Computed values

PBEsol predicts that the (10-10) surface of Zr3RhGa5 (P-62m) (22.9 Å film) has a density of states within about 0.2 eV of the Fermi level of 0.365 states/eV per atom.
PBEsol predicts that cesium replacing barium in rhombohedral Ba2LaTaO6 (#148) (25% Cs doping) has a net spin moment of the cell of 1 μB and a largest spin moment on one atom of 0.123 μB.
rVV10 gives triclinic Au3Te6BrCl2 (#1) a volume of 30.1 Å³/atom.
r2SCAN predicts that a neutral vacancy on the palladium sublattice (next to 2 Fe, 4 Pd and 6 Pt) in monoclinic Fe2Pt5Pd5 (#12) (36-site supercell) has a mean outward shift of the defect site's first shell of neighbours of -0.047 Å and a largest shift of a host atom of 0.084 Å.
PBEsol gives rhombohedral Hf2WGa3 (#166) a calculated band gap of 0.00 eV.
r2SCAN+rVV10 predicts that arsenic replacing selenium (site 3 of 3) in trigonal Cs2La2SSe3 (#156) (substitution level 1/12) has a net spin moment of the cell of 1 μB and a largest spin moment on one atom of 0.557 μB.
HSE06 gives cesium replacing potassium in rinneite K3NaFeCl6 (substitution level 1/12) a net spin moment of the cell of 16 μB and a largest spin moment on one atom of 3.696 μB.
r2SCAN predicts that silver replacing tin in monoclinic SnTi3O7 (#11) (substitution level 1/4) has a substitution energy of 1.81 eV.